{"formula": "non-crystalline HfO₂ with 6.7 surface OH groups per square nanometer", "case": "reaction [C4H9S]* + HfCpCl3 → Cl* + [C4H9S]Hf(C5H5)Cl2 (HfCpCl3 = trichloro(cyclopentadienyl)hafnium) at a full inhibitor layer of butanethiol (bound by BuSH + OH* → C4H9S* + H2O; 3.3 per nm²), 1.19 nm² supercell", "xc": "rev-vdW-DF2//r2SCAN+rVV10", "remark": "not checked against measurements; from a constrained structure, not a true saddle; one patch of a glass that a learned potential made; the constraint may raise the top; the products lie above the transition state", "transition-state energy relative to the separated reactants [eV]": -0.01}
{"formula": "bare TiN(100)", "case": "reaction Mo(CO)6 → Mo(CO)5* + CO* at a full inhibitor layer of pyridine (bound by pyridine → C5H4N* + ½ H2; 4.5 per nm²), less one molecule per cell,, 1.78 nm² cell", "xc": "r2SCAN+rVV10", "d_TS(Mo–C), reacting atoms [Å]": 3.02, "d_TS(C–Ti), reacting atoms [Å]": 4.02}
{"formula": "OCH₃-covered SiO₂(101) in the α-cristobalite phase with an areal density of 4.9 OCH₃/nm²", "case": "reaction HfCl4 → HfCl3* + Cl* (opening one of the surface's Si-O bonds), supercell area 1.63 nm², p_gas = 10 Pa", "xc": "transition-state theory on HSE06-D3(BJ)//r2SCAN+rVV10", "remark": "r2SCAN+rVV10 missed its lab check on sticking probabilities; a higher saddle may lie on the way; with estimated vibrations", "log10 of the forward rate constant from the adsorbed state (s⁻¹) at 250 °C": -5.8}